Simulation summary

DFT-HSE06 gives SrCaSn2S4 [P2/m] a calculated band gap of 1.8 eV. DFT-HSE06 predicts that Ag2 Au4 Ba1 [#139] has a calculated band gap of 0.0 eV. DFT-HSE06 gives C₁₆H₃₆Ag₂N₈O₈ [#2] a calculated band gap of 5.0 eV. r2SCAN+rVV10 gives Ta3Se2 [Aem2] a calculated band gap of 0.1 eV. DFT-HSE06 gives C₁₀H₁₄O₅ [#2] a calculated band gap of 4.5 eV. r2SCAN+rVV10 predicts that C₅H₅NO₅S [#19] has a calculated band gap of 4.9 eV. r2SCAN+rVV10 predicts that C₁₅H₁₆INO₃ [#4] has a calculated band gap of 4.1 eV. DFT-HSE06 gives Rb2 S1 Se3 U1 [#71] a calculated band gap of 1.0 eV. DFT-HSE06 predicts that Cs2 Ge1 S4 Zn1 [#70] has a calculated band gap of 4.0 eV. DFT-r2SCAN gives Ag4 La5 [#12] a calculated band gap of 0.0 eV. GW (G₀W₀@HSE06) predicts that orthorhombic CaVO₃ has a calculated band gap of 1.7 eV. DFT-HSE06 predicts that Rb2Sn2BiP [P3m1] has a calculated band gap of 0.1 eV. DFT-HSE06 predicts that ordered Ba₀.₅Ca₀.₅F₂ [#141] has a calculated band gap of 8.7 eV. DFT-HSE06 gives Hf1 P1 S1 [#71] a calculated band gap of 0.0 eV. DFT-HSE06 gives Li1 S2 [#14] a calculated band gap of 2.7 eV. r2SCAN+rVV10 predicts that Ge1 Rb1 S3 Tl2 [#12] has a calculated band gap of 1.8 eV. DFT-HSE06 predicts that Cu₂Ge(PO₄)₂(OH)₂·4H₂O [#14] has a calculated band gap of 4.7 eV. DFT-HSE06 gives Cl3 N1 Y2 [#60] a calculated band gap of 4.8 eV. DFT-HSE06 gives ordered Na₀.₅Li₀.₅Br [#122] a calculated band gap of 5.6 eV. DFT-HSE06 predicts that ordered YSb₀.₂P₀.₈ [#166] has a calculated band gap of 0.0 eV. DFT-r2SCAN gives Cu5Al2Si [I4/mmm] a calculated band gap of 0.0 eV. r2SCAN+U+rVV10 gives Cs1 I4 In1 Mn1 [#11] a calculated band gap of 3.3 eV. DFT-HSE06 gives Cs2 O2 Rb1 Rh1 [#58] a calculated band gap of 2.6 eV. r2SCAN+rVV10 predicts that Ag1 Cl8 H2 Pb1 [#2] has a calculated band gap of 0.7 eV.